DFT results

HSE06 hybrid DFT predicts that monoclinic GaAlTe<sub>2</sub>Se (space group Cc, #9) has a calculated electronic band gap of 2.3 eV.
TM gives orthorhombic Hf<sub>2</sub>ZrTaN<sub>4</sub> (space group Pmm2, #25) an average DOS within approximately ±0.2 eV of the Fermi level of 0.346 states/eV per atom.
rVV10 predicts that trigonal Bi<sub>2</sub>STeCl<sub>2</sub> (space group P3m1, #156) has an average volume per atom of 31 Å³ per atom.
r2SCAN+D3(BJ) predicts that monoclinic SrBi<sub>2</sub>O<sub>4</sub> (space group C2/m, #12) (ε<sub>biax</sub> = +1.5% in the (100) plane) has a calculated electronic band gap of 3.1 eV.